Computed values

At the DFT-LDA level, Mo substituting for V in V2AlC MAX phase (space group P63/mmc) (1 in 16) (remark: doubtful: it includes the strain energy of another functional's geometry) shows a substitution energy E_sub of 0.62 eV.
At the MACE-MPA-0 (machine-learned potential) level, P substituting for Te in zinc-blende CdTe (space group F-43m) (1 in 16) shows a substitution energy E_sub of 0.85 eV.
At the MACE-MPA-0 (machine-learned potential) level, the point defect In_Nb in HfNbO4 (hafnium niobium oxide) (space group P-4m2) (1 out of 4) shows a substitution energy E_sub of 0.04 eV.
At the DFT-LDA level, the point defect Bi_Sn in SnMoS4 (tin molybdenum sulfide) (space group P-6m2) (1 out of 4) shows a substitution energy E_sub of 1.52 eV.
At the WC level, the point defect Zr_In in Sc3In2N5 (scandium indium nitride) (space group C2/m) (1 out of 6) (remark: doubtful: it includes the strain energy of another functional's geometry) shows a substitution energy E_sub of -4.27 eV.
According to r2SCAN meta-GGA, the point defect Nb_Ta in HfTa2C3 (hafnium tantalum carbide) (space group C2/m) (1 out of 10) has a substitution energy E_sub of 0.11 eV.
According to r2SCAN meta-GGA, the point defect B_Si in GeSiO4 (space group Cmmm) (1 out of 8) has a substitution energy E_sub of 5.78 eV.
According to r2SCAN meta-GGA, the point defect B_N in delta′-dititanium nitride (1 out of 10) has a substitution energy E_sub of 3.53 eV.
At the DFT (PBEsol) level, the point defect Sn_Nb (14-fold site) in TiNb2Mo4 intermetallic (space group Cm) (1 out of 8) shows a substitution energy E_sub of -0.21 eV.
At the MACE-MPA-0 (machine-learned potential) level, the point defect In_Al in alpha-calcium pentafluoroaluminate (space group C2/c) (1 out of 4) shows a substitution energy E_sub of 4.52 eV.
At the DFT (PBE) level, Ta substituting for Ti (site 1 of 2) in HfZrTi2O8 (space group Imm2) (1 in 6) shows a substitution energy E_sub of 0.81 eV.
At the DFT-LDA level, P substituting for As in GaAs (space group P3m1) (1 in 18) shows a substitution energy E_sub of -0.16 eV.
At the DFT-LDA level, the point defect As_Ge in Si4GeC3 (space group P-43m) (1 out of 4) (remark: doubtful: it includes the strain energy of another functional's geometry) shows a substitution energy E_sub of -1.46 eV.
At the PBE+D3 level, S substituting for N (site 1 of 8) in Si5GeN8 (space group Pm) (1 in 16) (remark: doubtful: it includes the strain energy of another functional's geometry) shows a substitution energy E_sub of 3.14 eV.
According to PET-OMat-S (machine-learned potential), Ti substituting for Ta in D022 TaAl3 (space group I4/mmm) (1 in 9) has a substitution energy E_sub of -0.34 eV.
At the DFT (PBEsol) level, Ga substituting for Si (next to 4 Si) in Si3C (space group P-4m2) (under +1.2% of biaxial strain in the (001) plane, 1 in 24) shows a substitution energy E_sub of 0.59 eV.